Simulation summary

## NaLiTa2O6 (R32), +1.5% uniaxial strain along [1-100]
PBE results
remark: doubtful
effective mass of electrons: 0.57 m_e

## ordered SnS1.25Se0.25Te0.5 (Cm), ε_biax = +1.5% in the (010) plane
PBEsol results
cell length a: 13.43 Å
unit cell dimension b: 7.276 Å
unit-cell edge length c: 7.936 Å
ρ: 5.100 g/cm³
average nearest-neighbor distance ⟨dNN⟩: 2.646 Å
smallest first-neighbour distance of selenium: 2.684 Å

## ordered Ga0.5Al0.5N (Pmc21)
PBEsol results
volume per atom: 10.9 Å³ per atom

## NaSr2SiI (P4mm)
PBEsol+D3(BJ) results
remark: without LO-TO splitting
ω_max(Γ): 319 cm^-1